DFT results

| compound | space group | system | method | remark | highest-frequency Γ mode without LO–TO splitting [1/cm] |
|---|---|---|---|---|---|
| As1 Au1 Se1 | Cm | lattice fixed to that of AuAsTe | rVV10 | without LO-TO splitting | 217 |
| ordered Ba0.5Sr0.5Mg2InGa | Amm2 | - | DFT-PBEsol | without LO-TO splitting | 235 |